Crystal & Case & Method & Result \\
\hline
antipolar Pbca phase of Hf0.5Zr0.5O2 & film constrained in plane to the (001) net of the polar phase, biaxially strained by +2%, own lowest-energy orientation, alloy modeled by one Hf16Zr16O64 SQS & r2SCAN+rVV10 & mean Bader charge of Hf 2.73 e; mean Bader charge of Zr 2.69 e; mean Bader charge of O -1.36 e \\
monoclinic HfO2 (P21/c) & in-plane lattice fixed to the polar phase's (111) plane at +3% biaxial strain, most stable orientation of this phase & r2SCAN+rVV10 & mean Bader charge of Hf 2.72 e; mean Bader charge of O -1.36 e \\